Relaxed structures from a DFT study of a regular Al-O bond near the interface of amorphous Al2O3 on monolayer MoS2

They can include metastable forms and reference structures, such as a clean host or a free molecule. Learned potentials proposed many of the starting structures, and made any amorphous part.

A reaction's end (Al60FH9Mo16O94S32), relaxed in HSE06+D3(BJ):
212
Lattice="12.6898 0 0 0 10.9897 0 0 0 19.6064" pbc="T T T"
S 6.469 1.686 1.433
S 9.65 1.686 1.436
S 4.881 4.426 1.425
S 8.055 4.432 1.415
S 11.243 4.424 1.419
S 0.135 7.195 1.407
S 3.307 7.189 1.429
S 6.471 7.192 1.42
S 9.632 7.199 1.405
S 4.892 9.935 1.448
S 8.057 9.935 1.428
S 11.22 9.942 1.44
S 0.122 1.706 1.504
S 3.315 1.687 1.464
S 1.705 4.438 1.466
S 1.748 9.927 1.489
Mo 8.056 6.268 2.946
Mo 11.223 6.271 2.927
Mo 1.727 0.783 3.002
Mo 4.897 0.774 2.99
Mo 8.057 0.774 2.968
Mo 11.226 0.771 2.991
Mo 0.122 3.541 3.011
Mo 3.304 3.525 2.988
Mo 6.474 3.521 2.965
Mo 9.646 3.531 2.96
Mo 1.713 6.281 2.968
Mo 4.896 6.262 2.954
Mo 0.114 9.014 2.968
Mo 3.325 9.002 2.992
Mo 6.482 9.015 2.973
Mo 9.643 9.022 2.967
S 0.126 1.698 4.538
S 3.318 1.695 4.527
S 6.484 1.697 4.515
S 9.635 1.704 4.502
S 4.898 4.441 4.51
S 8.061 4.444 4.495
S 1.718 4.465 4.53
S 11.21 4.475 4.5
S 0.088 7.178 4.467
S 3.326 7.164 4.495
S 6.479 7.175 4.499
S 9.645 7.178 4.48
S 1.71 9.912 4.508
S 4.906 9.927 4.527
S 8.064 9.932 4.511
S 11.226 9.925 4.517
H 2.016 10.659 6.63
F 1.6 7.02 6.658
H 8.547 6.856 6.781
H 9.019 1.586 6.973
O 11.529 3.419 7.31
H 3.301 2.345 7.372
O 2.35 2.671 7.438
H 2.725 7.457 7.376
O 2.358 10.948 7.485
O 11.656 6.397 7.725
O 8.669 6.877 7.737
O 10.795 9.042 7.734
O 9.486 1.504 7.804
O 4.852 2.096 7.832
O 12.438 0.614 7.864
O 6.784 4.612 8.04
Al 11.24 1.941 8.091
O 4.032 4.867 8.1
O 0.944 8.894 8.096
Al 0.621 7.066 8.164
O 3.262 7.763 8.188
Al 1.394 1.358 8.294
Al 12.113 4.713 8.256
O 1.128 5.274 8.296
Al 10.349 7.481 8.258
Al 12.166 9.863 8.336
Al 5.416 3.643 8.441
Al 2.405 4.138 8.477
O 4.715 9.997 8.486
Al 2.662 9.489 8.556
Al 7.317 6.089 8.676
O 5.87 7.199 8.656
Al 5.326 0.689 8.752
Al 4.266 6.442 8.821
O 6.984 1.141 9.193
O 0.574 2.717 9.309
Al 5.671 8.803 9.405
Al 8.742 1.433 9.467
O 2.406 1.096 9.736
O 10.777 1.908 9.826
O 11.613 4.665 9.955
O 10.205 7.162 9.953
O 0.255 7.263 9.969
O 2.849 3.787 10.14
O 12.159 9.952 10.114
O 5.439 3.469 10.238
O 9.436 10.967 10.217
O 6.999 9.39 10.33
O 2.311 9.651 10.315
O 7.739 6.177 10.385
O 4.976 0.629 10.548
O 3.861 6.201 10.529
Al 1.81 2.499 10.662
O 8.165 2.582 10.712
Al 11.915 3.024 10.741
Al 11.178 0.253 10.849
Al 11.621 6.271 10.768
Al 6.359 1.97 10.901
O 4.76 8.604 10.903
Al 0.665 8.768 10.9
Al 3.263 0.178 10.993
Al 4.16 4.49 11.153
Al 8.345 10.081 11.209
O 12.574 1.212 11.44
Al 9.073 7.118 11.39
Al 3.537 7.59 11.651
Al 6.971 5.614 11.849
Al 5.754 9.972 11.791
O 0.697 3.312 11.854
O 9.303 8.8 11.915
O 7.172 0.186 12.074
Al 8.966 3.126 12.145
O 10.705 3.409 12.125
O 10.337 6.133 12.127
O 1.854 7.871 12.101
O 2.688 1.679 12.15
O 12.67 5.694 12.284
O 5.437 5.009 12.354
O 12.177 8.431 12.364
O 4.037 10.382 12.455
O 10.663 10.82 12.557
O 5.981 2.306 12.658
O 7.818 4.313 12.739
O 3.012 4.396 12.654
O 7.87 6.789 12.806
Al 0.802 1.629 12.904
Al 1.129 4.467 13.129
Al 11.067 4.875 13.12
Al 0.558 7.161 13.145
Al 10.694 9.122 13.123
O 6.324 9.025 13.213
O 8.901 1.814 13.28
O 4.11 7.167 13.331
Al 3.299 2.725 13.644
O 1.471 0.065 13.712
Al 10.412 1.075 13.742
Al 7.176 1.258 13.666
Al 6.189 3.822 13.738
Al 3.212 10.849 13.875
Al 3.514 5.614 14.026
O 12.093 1.565 14.125
O 1.579 2.881 14.159
Al 8.234 5.702 14.151
O 1.684 5.902 14.151
Al 5.011 8.428 14.183
O 12.303 4.357 14.347
O 9.755 4.763 14.345
O 4.436 3.888 14.517
O 9.56 8.637 14.528
O 3.809 1.304 14.678
O 12.199 7.151 14.685
O 6.67 5.248 14.847
Al 7.584 9.152 14.789
O 7.036 10.908 14.84
O 6.951 2.615 14.868
O 3.749 9.522 14.928
O 11.796 9.753 14.877
Al 0.34 10.97 15.054
O 9.882 0.44 15.249
Al 0 2.843 15.418
O 6.12 8.256 15.516
Al 0.146 5.654 15.697
O 3.76 5.88 15.82
O 8.589 6.538 15.76
Al 10.232 7.144 15.789
Al 12.644 8.389 15.983
Al 10.009 4.356 16.078
O 1.253 9.636 16.123
Al 10.117 9.81 16.059
O 0.614 1.291 16.239
O 10.902 2.826 16.276
Al 4.517 4.341 16.284
Al 4.176 1.438 16.425
O 11.11 5.685 16.43
O 0.773 4.128 16.51
Al 2.969 9.534 16.5
O 8.336 9.629 16.459
Al 7.115 2.754 16.626
Al 7.199 5.504 16.623
O 1.07 7.014 16.633
Al 7.159 0.025 16.674
Al 9.943 1.402 16.714
O 3.455 3.011 16.844
O 8.436 4.124 16.822
O 11.015 8.37 16.781
O 5.824 1.313 16.915
O 6.003 4.091 17.086
Al 2.743 6.624 17.108
O 3.098 0.199 17.213
O 8.251 1.44 17.172
Al 5.669 8.082 17.201
O 3.733 8.154 17.315
O 10.643 10.986 17.515
Al 2.072 3.826 17.634
Al 1.45 0.791 17.668
O 6.423 6.657 17.684
O 6.047 9.783 17.721
H 11.447 10.849 18.051
O 2.753 5.289 18.192
H 5.525 10.212 18.403
O 1.592 2.362 18.559
O 0.383 10.802 18.585
H 0.654 10.118 19.193
H 0.974 2.385 19.306
